{"formula": "NiO(110) surface", "sg": "Fm-3m", "case": "5.7 Å thick layer", "xc": "DFT-LDA", "remark": "doubtful", "density of states within about 0.2 eV of the Fermi level [states/eV per atom]": 1.018}
{"formula": "W2CoB2(100) surface", "sg": "Immm", "case": "7.9 Å thick layer", "xc": "DFT-LDA", "density of states within about 0.2 eV of the Fermi level [states/eV per atom]": 0.637}
{"formula": "Hf2TiN3(010) surface", "sg": "Immm", "case": "8.9 Å thick layer", "xc": "r2SCAN+rVV10", "density of states within about 0.2 eV of the Fermi level [states/eV per atom]": 0.492}
{"formula": "ordered Hf0.5Ti0.5Si(100) surface", "sg": "Pmn21", "case": "5.5 Å thick layer", "xc": "RPBE", "density of states within about 0.2 eV of the Fermi level [states/eV per atom]": 0.507}
{"formula": "Ti2NbCN2(001) surface", "sg": "Immm", "case": "4.6 Å thick layer", "xc": "GGA-PBEsol", "density of states within about 0.2 eV of the Fermi level [states/eV per atom]": 0.439}
{"formula": "Ru2Ir", "case": "(0001) film, about 13 Å thick ({111} on the underlying cubic axes)", "xc": "PW91", "density of states within about 0.2 eV of the Fermi level [states/eV per atom]": 1.170}
{"formula": "SrCd", "case": "(110)-oriented slab, thickness of about 11 Å, with substitution of the outermost Sr by Ca", "xc": "GGA-PBEsol", "density of states within about 0.2 eV of the Fermi level [states/eV per atom]": 0.846}
{"formula": "ordered Ge0.5SiSn0.5C", "sg": "Cm", "xc": "vdW-DF-C09", "density of states within about 0.2 eV of the Fermi level [states/eV per atom]": 0.074}
{"formula": "LaNiBN", "sg": "P4/nmm", "case": "(001) surface, 7.5 Å film", "xc": "RPBE", "density of states within about 0.2 eV of the Fermi level [states/eV per atom]": 0.624}
{"formula": "WMoN", "sg": "Imma", "xc": "GGA-PBE", "density of states within about 0.2 eV of the Fermi level [states/eV per atom]": 0.500}
{"formula": "L10 NiFe(110) surface", "sg": "P4/mmm", "case": "5.2 Å thick layer", "xc": "r²SCAN", "density of states within about 0.2 eV of the Fermi level [states/eV per atom]": 0.802, "spin polarisation near the Fermi level [%]": -69.93, "largest spin moment on one atom [μB]": 3.187}
{"formula": "BiAs", "case": "(100)-oriented slab, thickness ≈ 11 Å", "xc": "GGA-PBE", "density of states within about 0.2 eV of the Fermi level [states/eV per atom]": 0.138}
{"formula": "AgCu(11-20) surface", "sg": "P3m1", "case": "8.2 Å thick layer", "xc": "DFT-LDA", "density of states within about 0.2 eV of the Fermi level [states/eV per atom]": 0.280}
{"formula": "ZrTi3VN5(110) surface", "sg": "I4mm", "case": "6.5 Å thick layer", "xc": "GGA-PBE", "density of states within about 0.2 eV of the Fermi level [states/eV per atom]": 0.444, "largest spin moment on one atom [μB]": 0.831}
{"formula": "TaCu(11-20) surface", "sg": "R-3m", "case": "9.7 Å thick layer", "xc": "RPBE", "remark": "doubtful", "density of states within about 0.2 eV of the Fermi level [states/eV per atom]": 0.754}
{"formula": "Zr3N2(0001) surface", "sg": "R-3c", "case": "10.4 Å thick layer", "xc": "r²SCAN", "density of states within about 0.2 eV of the Fermi level [states/eV per atom]": 0.666}
{"formula": "ordered SnTe0.5SSe0.5", "sg": "Cm", "case": "free-standing 2D crystal, 1 layer thick", "xc": "vdW-DF-cx", "density of states within about 0.2 eV of the Fermi level [states/eV per atom]": 0.204}
{"formula": "Al2Cu(010) surface", "sg": "Cmcm", "case": "17.5 Å thick layer", "xc": "PBE+D3", "density of states within about 0.2 eV of the Fermi level [states/eV per atom]": 0.344}
{"formula": "LaFe2Si2", "sg": "I4/mmm", "xc": "GGA-PBE", "density of states within about 0.2 eV of the Fermi level [states/eV per atom]": 0.730}
{"formula": "AuCu", "case": "(110)-oriented slab, thickness of about 10 Å, with substitution of the outermost Au by Ni", "xc": "GGA-PBEsol", "remark": "doubtful", "density of states within about 0.2 eV of the Fermi level [states/eV per atom]": 0.484}
{"formula": "Pd(001) surface", "case": "15.5 Å thick layer", "xc": "rVV10", "density of states within about 0.2 eV of the Fermi level [states/eV per atom]": 2.151}
{"formula": "MnP", "case": "(100)-oriented slab, thickness of about 8 Å, with substitution of the outermost P by Te", "xc": "GGA-PBE", "density of states within about 0.2 eV of the Fermi level [states/eV per atom]": 0.683, "spin polarisation near the Fermi level [%]": -35.32, "largest spin moment on one atom [μB]": 2.795}
{"formula": "Fe2CoPd", "sg": "P4/mmm", "case": "(110) surface, 7.8 Å film", "xc": "GGA-PBE", "density of states within about 0.2 eV of the Fermi level [states/eV per atom]": 0.871, "spin polarisation near the Fermi level [%]": -58.05}
{"formula": "LiVO2(11-20) surface", "sg": "R-3m", "case": "4.1 Å thick layer", "xc": "r²SCAN", "density of states within about 0.2 eV of the Fermi level [states/eV per atom]": 0.212}
{"formula": "WNbO4(010) surface", "sg": "Cmmm", "case": "14.1 Å thick layer", "xc": "GGA-PBEsol", "density of states within about 0.2 eV of the Fermi level [states/eV per atom]": 0.491}
{"formula": "ordered PbSnS1.5Se1.5", "sg": "C2/m", "xc": "DFT-LDA", "density of states within about 0.2 eV of the Fermi level [states/eV per atom]": 0.461}
{"formula": "ordered W0.75Mo0.25Si2(010) surface", "sg": "Immm", "case": "11.8 Å thick layer", "xc": "GGA-PBEsol", "density of states within about 0.2 eV of the Fermi level [states/eV per atom]": 0.473}
{"formula": "ThRhSi3", "sg": "I4mm", "xc": "GGA-PBEsol", "density of states within about 0.2 eV of the Fermi level [states/eV per atom]": 0.358}
{"formula": "YCl", "sg": "R-3m", "xc": "rev-vdW-DF2", "density of states within about 0.2 eV of the Fermi level [states/eV per atom]": 1.646, "mean Fermi velocity [10⁵ m/s]": 0.924}
{"formula": "ScAu3(0001) surface", "sg": "P63/mmc", "case": "7.2 Å thick layer", "xc": "r²SCAN", "remark": "doubtful", "density of states within about 0.2 eV of the Fermi level [states/eV per atom]": 0.583}
{"formula": "VSSe", "sg": "P3m1", "case": "free-standing 2D crystal, 3-layer stack", "xc": "PBE+D3(BJ)", "density of states within about 0.2 eV of the Fermi level [states/eV per atom]": 0.801}
{"formula": "LaIrSi3(100) surface", "sg": "I4mm", "case": "4.3 Å thick layer", "xc": "GGA-PBE", "density of states within about 0.2 eV of the Fermi level [states/eV per atom]": 0.656}